[HSE06 hybrid DFT] O vacancy near the interface of orthorhombic HfO₂(100) on amorphous SiO₂, depth 4.5 Å in o-HfO₂ (from interface 2), 3-fold Hf-coordinated site (remark: one site in one model; this method missed its lab check): trap energy above the o-HfO₂ valence band maximum, +2/+1 transition = 3.54 eV, (+2/+1) charge transition level relative to the o-HfO₂ CBM, measured downward = 2.49 eV, defect level (+2/+1) above EV of a-SiO₂ = 3.95 eV, (+2/+1) charge transition level below the CBM of amorphous SiO₂ = 3.53 eV, trap energy above the o-HfO₂ valence band maximum, +1/0 transition = 4.04 eV, (+1/0) charge transition level relative to the o-HfO₂ CBM, measured downward = 1.99 eV